Simulation summary

PBE0-D3(BJ)//ωB97X-D3(BJ) predicts that the insertion GeH4(g) + SiCl2(g) → GeH3SiHCl2(g) has a reaction enthalpy ΔHr (298 K) of -162.7 kJ/mol.
CCSD(T)//ωB97X-D3(BJ) gives the homogeneous gas reaction in which RhCl(CO) oxidatively adds SiH2Cl2 to afford RhH(SiHCl2)Cl(CO) (remark: the same calculation in ωB97M-V missed its lab check on transition metals' reaction enthalpies) a reaction enthalpy ΔHr (298 K) of -202.8 kJ/mol.
RPBE//PBE0-D3(BJ) gives the gas-phase reaction AlH2(CH3CH(CH3)O) → AlH2(CH3CHO) + CH3 (remark: not checked against measurements) a heat of reaction, ΔH, at 298 K of 303.5 kJ/mol.
PBE0-D3(BJ)//ωB97X-D3(BJ) gives the gas-phase reaction RuO4 + Si(OH)(CH3)(OSiH3)2 → RuO3(OSi(CH3)(OSiH3)2)(OH) (second reactant: a molecular model of a silanol beside a methyl; surface modeled: a low-k organosilicate) (remark: not checked against measurements; a species has a lower, rearranged form) a reaction enthalpy ΔHr (298 K) of 92.8 kJ/mol.
ωB97M(2)//PBE0-D3(BJ) predicts that the gas-phase reaction Co(Me-amd)2 → Co + CH3NC(CH3)N(CH3)N(CH3)C(CH3)NCH3 (Me-amd: N,N'-dimethylacetamidinate) (remark: not checked against measurements; a ground state's spin is unsure) has a heat of reaction, ΔH, at 298 K of 444.2 kJ/mol.
rev-vdW-DF2//PBE0-D3(BJ) predicts that the gas-phase reaction AlH2Br → AlHBr + H (remark: not checked against measurements) has a heat of reaction, ΔH, at 298 K of 336.5 kJ/mol.
PW6B95-D3(BJ)//ωB97X-D3(BJ) gives the gas-phase oxidative addition RhCl(PF3)2 + CH3CH2I → Rh(C2H5)ClI(PF3)2 (remark: the same calculation in ωB97M-V missed its lab check on transition metals' reaction enthalpies) a reaction enthalpy ΔHr (298 K) of -92.5 kJ/mol.
PBE0-D3(BJ) predicts that the gas-phase reaction SiH3(NEt2) + H2O → SiH3(OH) + HNEt2 (remark: not checked against measurements) has a ΔrH(298 K) of -37.8 kJ/mol and a reaction entropy at 298 K and 1 bar of 14 J/(mol K).